{"compound": "HfZrO4", "space_group": "Pc", "system": "La on Hf's site next to Ta on Hf's site, polar orthorhombic phase, Hf and Zr in alternate (001) planes, charge +1, spin 1/2, about C1 symmetry, nucleus: Hf with 7 O at 2.03 to 2.26 Å, 2.1 Å from the atom with the most spin", "method": "hybrid DFT (HSE06)", "remark": "a lower, rearranged state exists", "local spin population from Voronoi analysis [electrons]": -0.013, "s contribution to the site's PAW-sphere spin magnetisation [electrons]": -0.001, "integrated d spin density inside the atomic PAW sphere [electrons]": -0.012}
{"compound": "m-hafnia", "system": "Ta-Y pair (TaHf–YHf), charge +1, spin 1/2, about C1 symmetry, nucleus: Hf with 7 O at 2.03 to 2.29 Å, 2.14 Å from the atom with the most spin", "method": "DD-PBE0 on HSE06 geometries", "local spin population from Voronoi analysis [electrons]": -0.013}